DFT results

compound & symmetry & functional & remark & energy of mixing from SnO2 and GeO2 in the P42/mnm structure [meV/atom] \\
\hline
Sn3GeO8 & Immm & vdW-DF-cx & doubtful: it includes the strain energy of another functional's geometry & 27.27 \\
ordered Sn0.5Ge0.5O2 & I41md & HSEsol & doubtful: it includes the strain energy of another functional's geometry & 47.38 \\